Task: estimate the a dielectric-dependent hybrid with spin–orbit coupling result for the potassium niobate–potassium tantalate heterointerface on KTaO3(001).
Answer: hole barrier from the first layer into the second 0.210 eV, calculated first layer's gap 2.90 eV and calculated second layer's gap 3.78 eV

Q: What does a dielectric-dependent hybrid with spin–orbit coupling give for β-Al1.5Ga0.5O3/β-AlGaO3 on β-AlGaO3(−201) (remark: this method failed a lab check: barrier for holes)?
A: The hole barrier from the first layer into the second is -0.203 eV.

Task: estimate the HSE06 with spin–orbit coupling result for GaN/AlN on Al0.625Ga0.375N(0001) (remark: this method failed a lab check: barrier for holes).
Answer: hole barrier from the first layer into the second 0.732 eV
In experiments on the interface of AlN with GaN (wurtzite), the valence band offset is 0.7 eV (in size).

Task: estimate the HSE06 with spin–orbit coupling result for the In0.3125Al0.6875P–germanium heterointerface on Ge(110).
Answer: hole barrier from the first layer into the second -1.42 eV, calculated first layer's gap 2.17 eV and calculated second layer's gap 0.716 eV

Task: estimate the HSE06 with spin–orbit coupling result for the Al0.3125Ga0.6875N–aluminum nitride heterointerface on Al0.4375Ga0.5625N(0001) (remark: this method failed a lab check: barrier for holes).
Answer: hole barrier from the first layer into the second 0.400 eV

Task: estimate the a dielectric-dependent hybrid with spin–orbit coupling result for β-Al0.75In0.5Ga0.75O3/β-Ga2O3 on β-Al0.5Ga1.5O3(001) (remark: this method failed a lab check: barrier for holes).
Answer: hole barrier from the first layer into the second 0.154 eV

Task: estimate the a dielectric-dependent hybrid with spin–orbit coupling result for the β-Al0.25Ga1.75O3–β-AlGaO3 heterointerface on β-AlGaO3(−201) (remark: this method failed a lab check: barrier for holes).
Answer: hole barrier from the first layer into the second 0.201 eV

Q: What does HSE06 with spin–orbit coupling give for Ge0.875Sn0.125/Si0.90625Sn0.09375 on Ge0.96875Sn0.03125(001)?
A: The hole barrier from the first layer into the second is 0.611 eV and the calculated second layer's gap is 0.482 eV.